DFT results

r²SCAN+rVV10 run on monoclinic Br4CeCl2Cs2 (space group No. 12), for T = 300 K finished: lattice thermal conductivity (a) = 0.35 W/(m K), lattice thermal conductivity (b) = 0.35 W/(m K), lattice thermal conductivity (c) = 0.30 W/(m K)